{"compound": "gaseous Ni(NH2NH)(acac)", "system": "acac: acetylacetonate", "method": "ωB97X-V", "electric dipole magnitude [D]": 2.49}
{"compound": "an isolated pair of neutral Ge and Pb atoms", "system": "lowest electronic state found, positive if the Pb end is positive", "method": "scalar-relativistic r2SCAN", "μ at 0.8 Å separation [D]": -1.04, "μ at 0.9 Å separation [D]": -1.24, "μ at 1 Å separation [D]": -0.35, "μ at 1.1 Å separation [D]": 0.16, "μ at 1.2 Å separation [D]": 0.43, "μ at 1.3 Å separation [D]": 0.58}
{"compound": "gaseous VF5", "system": "name: vanadium pentafluoride", "method": "ωB97M-V without VV10//ωB97X-D3(BJ)", "permanent dipole moment (PDM) [D]": 0.01}
{"compound": "an isolated pair of neutral Mg and Cs atoms", "system": "lowest electronic state found, positive if the Cs end is positive", "method": "scalar-relativistic r2SCAN", "μ at 1.1 Å separation [D]": 5.28, "μ at 1.2 Å separation [D]": 5.35, "μ at 1.3 Å separation [D]": 5.42, "μ at 1.4 Å separation [D]": 5.53, "μ at 1.5 Å separation [D]": 5.72, "μ at 1.6 Å separation [D]": 5.96}
{"compound": "gaseous CH3CH2OH", "method": "PBE0-D3(BJ)", "static dipole moment [D]": 1.55, "E_HOMO [eV]": -7.84, "calculated HOMO-LUMO gap [eV]": 7.65, "ZPVE [kJ mol⁻¹]": 210.4, "standard molar entropy at 298 K [J/(mol K)]": 270}
{"compound": "gaseous RhCp(CO)(NCMe)", "system": "NCMe: acetonitrile", "method": "PBE0-D3(BJ)", "dipole moment of the molecule, μ [D]": 5.48, "E_HOMO [eV]": -4.82, "calculated HOMO–LUMO gap [eV]": 4.25, "E_ZPE [kJ mol⁻¹]": 366.4, "standard molar entropy at 298 K [J/(mol K)]": 463, "strongest IR band position (harmonic) [cm⁻¹]": 2061}
{"compound": "an isolated pair of neutral Zn and Kr atoms", "system": "lowest electronic state found, positive if the Kr end is positive", "method": "scalar-relativistic r2SCAN", "μ at 0.6 Å separation [D]": 2.52, "μ at 0.7 Å separation [D]": 1.42, "μ at 0.8 Å separation [D]": 2.08, "μ at 0.9 Å separation [D]": 2.94, "μ at 1 Å separation [D]": 3.59, "μ at 1.1 Å separation [D]": 4.08}
{"compound": "gaseous triplet CuH(SiHCl2)I", "method": "ωB97X-D3(BJ)", "remark": "a species has a lower, rearranged form; a species is a high-lying triplet, not what would really form", "electric dipole magnitude [D]": 0.84}
{"compound": "gaseous Lu(C5H5)3", "system": "from the crystal with space group P212121, 4 formula units per primitive cell, hypothetical packing copied from the Yb analogue", "method": "rev-vdW-DF2", "magnitude of the molecular dipole [D]": 0.04, "lowest vibrational frequency in the harmonic approximation [cm⁻¹]": 51, "mean Lu-C bond length [Å]": 2.629}
{"compound": "gaseous SnH3Ph", "system": "name: trihydrido(phenyl)tin", "method": "ωB97M-V without VV10//ωB97X-D3(BJ)", "permanent dipole moment (PDM) [D]": 0.77}
{"compound": "gaseous Hf(C8H13O3)4 (C8H13O3 has SMILES CC([O-])=CC(=O)OC(C)(C)C)", "system": "from the crystal with space group I41/a, 2 formula units per primitive cell, hypothetical packing copied from the Zr analogue", "method": "rev-vdW-DF2", "magnitude of the molecular dipole [D]": 0.00, "lowest vibrational frequency in the harmonic approximation [cm⁻¹]": 5, "mean Hf-O bond length [Å]": 2.178}
{"compound": "gaseous [InH2(OEt)]2", "method": "PBE0-D3(BJ)", "dipole moment of the molecule, μ [D]": 0.04, "E_HOMO [eV]": -7.47, "calculated HOMO–LUMO gap [eV]": 6.84, "E_ZPE [kJ mol⁻¹]": 435.3, "standard molar entropy at 298 K [J/(mol K)]": 498, "strongest IR band position (harmonic) [cm⁻¹]": 1842}
{"compound": "manganese–silver neutral-atom pair in isolation", "system": "lowest state identified, negative values mean the silver end is negative", "method": "scalar-relativistic r2SCAN", "μ at 2 Å separation [D]": -0.89, "μ at 2.2 Å separation [D]": -1.11, "μ at 2.4 Å separation [D]": -1.35}
{"compound": "gaseous AsI3", "system": "from the crystal with space group R-3, 2 formula units per primitive cell", "method": "rev-vdW-DF2", "remark": "the crystal's bond lengths may be wrong, to judge by measurements", "magnitude of the molecular dipole [D]": 0.75, "lowest vibrational frequency in the harmonic approximation [cm⁻¹]": 60, "mean As-I bond length [Å]": 2.589}
{"compound": "krypton–tin neutral-atom pair in isolation", "system": "lowest state identified, negative values mean the tin end is negative", "method": "scalar-relativistic r2SCAN", "μ at 2.2 Å separation [D]": -3.62, "μ at 2.4 Å separation [D]": -2.98, "μ at 2.6 Å separation [D]": -2.39, "μ at 2.8 Å separation [D]": -1.86, "μ at 3 Å separation [D]": -1.42, "μ at 3.25 Å separation [D]": -0.99}
{"compound": "gaseous Ta(CF3)F4", "system": "name: tetrafluoro(trifluoromethyl)tantalum", "method": "ωB97M-V without VV10//ωB97X-D3(BJ)", "permanent dipole moment (PDM) [D]": 0.74}
{"compound": "gaseous Zn(NHMe)2", "method": "PBE0-D3(BJ)", "dipole moment of the molecule, μ [D]": 0.67, "E_HOMO [eV]": -6.06, "calculated HOMO–LUMO gap [eV]": 5.59, "E_ZPE [kJ mol⁻¹]": 280.6, "standard molar entropy at 298 K [J/(mol K)]": 377, "strongest IR band position (harmonic) [cm⁻¹]": 2983}
{"compound": "gaseous SnH3(NHMe)", "system": "name: trihydrido(methylamido)tin", "method": "ωB97M-V without VV10//ωB97X-D3(BJ)", "permanent dipole moment (PDM) [D]": 0.77}
{"compound": "gaseous Ta(OH)3", "system": "name: trihydroxotantalum", "method": "ωB97M-V without VV10//ωB97X-D3(BJ)", "permanent dipole moment (PDM) [D]": 0.01}
{"compound": "an isolated pair of neutral Mg and Se atoms", "system": "lowest electronic state found, positive if the Se end is positive", "method": "scalar-relativistic r2SCAN", "μ at 0.2 Å separation [D]": -0.59, "μ at 0.25 Å separation [D]": -0.53, "μ at 0.3 Å separation [D]": 0.25, "μ at 0.35 Å separation [D]": 1.49, "μ at 0.4 Å separation [D]": 1.74, "μ at 0.45 Å separation [D]": 2.27}
{"compound": "gaseous Hf(C8H11)2Cl2 (C8H11 has SMILES Cc1c[c-](C)cc1C)", "system": "from the crystal with space group C2/c, 2 formula units per primitive cell, hypothetical packing copied from the Zr analogue", "method": "rev-vdW-DF2", "magnitude of the molecular dipole [D]": 4.30, "mean Hf-Cl bond length [Å]": 2.408, "mean Hf-C bond length [Å]": 2.517}
{"compound": "silver–cadmium neutral-atom pair in isolation", "system": "lowest state identified, negative values mean the cadmium end is negative", "method": "scalar-relativistic r2SCAN", "μ at 2.4 Å separation [D]": 0.54, "μ at 2.6 Å separation [D]": 0.61}
{"compound": "gaseous MgF2", "method": "PBE0-D3(BJ)", "dipole moment of the molecule, μ [D]": 0.01, "E_HOMO [eV]": -10.28, "calculated HOMO–LUMO gap [eV]": 8.51, "E_ZPE [kJ mol⁻¹]": 10.5, "standard molar entropy at 298 K [J/(mol K)]": 247, "strongest IR band position (harmonic) [cm⁻¹]": 162}
{"compound": "gaseous Pb(C6H12NS2)2 (C6H12NS2 has SMILES CCN(C(=S)[S-])C(C)C)", "system": "from the crystal with space group C2/c, 2 formula units per primitive cell", "method": "rev-vdW-DF2", "magnitude of the molecular dipole [D]": 3.28, "mean Pb-S bond length [Å]": 2.781}
{"compound": "gaseous Si(OMe)2(OtBu)", "system": "name: (tert-butoxo)dimethoxosilicon", "method": "ωB97M-V without VV10//ωB97X-D3(BJ)", "permanent dipole moment (PDM) [D]": 0.55}
{"compound": "gaseous In(triaz)", "system": "triaz: 1,3-diisopropyltriazenido", "method": "PBE0-D3(BJ)", "dipole moment of the molecule, μ [D]": 0.22, "E_HOMO [eV]": -5.70, "calculated HOMO–LUMO gap [eV]": 4.05, "E_ZPE [kJ mol⁻¹]": 532.3, "standard molar entropy at 298 K [J/(mol K)]": 483, "strongest IR band position (harmonic) [cm⁻¹]": 1426}
{"compound": "gaseous Ga(dmp)", "system": "dmp: 3-dimethylaminopropyl", "method": "PBE0-D3(BJ)", "dipole moment of the molecule, μ [D]": 3.41, "E_HOMO [eV]": -4.73, "calculated HOMO–LUMO gap [eV]": 3.98, "E_ZPE [kJ mol⁻¹]": 437.1, "standard molar entropy at 298 K [J/(mol K)]": 392, "strongest IR band position (harmonic) [cm⁻¹]": 3016}
{"compound": "gaseous Ru(thd)2", "system": "thd: 2,2,6,6-tetramethyl-3,5-heptanedionato", "method": "PBE0-D3(BJ)", "dipole moment of the molecule, μ [D]": 0.03, "E_HOMO [eV]": -5.08, "calculated HOMO–LUMO gap [eV]": 3.28, "E_ZPE [kJ mol⁻¹]": 1484.7, "standard molar entropy at 298 K [J/(mol K)]": 814, "strongest IR band position (harmonic) [cm⁻¹]": 1570}
{"compound": "gaseous In(CH2tBu)Cl2", "system": "name: dichloro(neopentyl)indium", "method": "ωB97M-V without VV10//ωB97X-D3(BJ)", "permanent dipole moment (PDM) [D]": 4.40}
{"compound": "gaseous Ir(cyclo[C(CH2)CHCHCHCH])(chd)", "system": "chd: 1,3-cyclohexadiene", "method": "ωB97X-D3(BJ)", "electric dipole magnitude [D]": 0.52}
{"compound": "vanadium–tungsten neutral-atom pair in isolation", "system": "lowest state identified, negative values mean the tungsten end is negative", "method": "scalar-relativistic r2SCAN", "μ at 1.3 Å separation [D]": -2.87, "μ at 1.4 Å separation [D]": -2.79, "μ at 1.5 Å separation [D]": -2.67, "μ at 1.6 Å separation [D]": -2.54, "μ at 1.8 Å separation [D]": -1.84, "μ at 2 Å separation [D]": -1.66}
{"compound": "technetium–hafnium neutral-atom pair in isolation", "system": "lowest state identified, negative values mean the hafnium end is negative", "method": "scalar-relativistic r2SCAN", "μ at 0.35 Å separation [D]": -1.03, "μ at 0.4 Å separation [D]": 1.17, "μ at 0.45 Å separation [D]": -0.80, "μ at 0.5 Å separation [D]": 1.81, "μ at 0.6 Å separation [D]": -1.49, "μ at 0.7 Å separation [D]": -1.08}